Task: estimate the HISS result for a neutral Au antisite on the Pd site (Au_Pd) (next to 10 Au and 2 Pd) in Au7Pd3 (C2/m) (30-atom cell).
Answer: density of states within about 0.4 eV of the Fermi energy 0.234 states/eV per atom

Task: estimate the DFT (r2SCAN) result for KPbF2Br (Cmcm).
Answer: volume per atom 22.7 Å^3/atom

Task: estimate the r2SCAN+D3(BJ) result for Pt4S4Se3Te (Pm).
Answer: density of states within about 0.4 eV of the Fermi energy 0.168 states/eV per atom

Q: What does HISS+SOC give for the (100) KGeNO surface (Pca21) (11.5 Å film)?
A: The theoretical E_g is 4.41 eV.